We ran DFT (PBEsol) on the (001) wolframite-type MgMoO4 surface (t_film = 7.3 Å) and found that its surface energy is 1.09 J/m2.
When the (10-10) Ta2MoN3 surface (P-62m) (t_film = 13.4 Å) is calculated with HSEsol (remark: doubtful: it includes the strain energy of another functional's geometry), the surface energy is 3.17 J/m2.
When the (10-10) surface of Sr2Ni3 (P-3m1) (10.5 Å film) is calculated with r2SCAN+rVV10 (remark: doubtful: the cells may be in different spin or electronic states, so their differences needn't come from the stated change), the surface energy is 1.31 J/m2.
When the (001) surface of YScGa (Pnma) (8.2 Å film) is calculated with HSE06 hybrid DFT (remark: doubtful: it includes the strain energy of another functional's geometry), the surface energy is 1.15 J/m2.